r2SCAN predicts that an added oxygen atom in amorphous W$_{50}$Si$_{20}$N$_{30}$ (mean of the model structures) (remark: not checked against measurements; a learned potential made the glass) has a zero-point correction to the solution energy at the most stable site (from triplet O2 gas) of 0.05 eV. r2SCAN predicts that an extra O atom in amorphous Zr41Si11N48 (mean over cells) (remark: not checked against measurements; a most stable site has a host atom moved to another place, and a lower one may have been missed; the glass itself settled at a site, which makes this unsure; a site's energy may be too low, if the glass itself settled; a learned potential made the glass) has a zero-point correction to the solution energy at the most stable site (from triplet O2 gas) of 0.04 eV. r2SCAN gives an added chlorine atom in amorphous Ta$_{50}$C$_{25}$N$_{25}$ (mean of the model structures) (remark: not checked against measurements; a site's energy may be too low, if the glass itself settled; a most stable site has a host atom moved to another place, and a lower one may have been missed; the glass itself settled at a site, which makes this unsure; a learned potential made the glass) a zero-point energy correction to E$_{sol}$ at the most stable site, Cl$_{2}$(g) reference of 0.03 eV and a ZPVE correction to the diffusion activation energy of 0.00 eV. r2SCAN gives an added oxygen atom in amorphous Ni$_{60}$Nb$_{40}$ (mean of the model structures) (remark: not checked against measurements; a most stable site has a host atom moved to another place, and a lower one may have been missed; a learned potential made the glass) a zero-point correction to the solution energy at the most stable site (from triplet O2 gas) of 0.02 eV.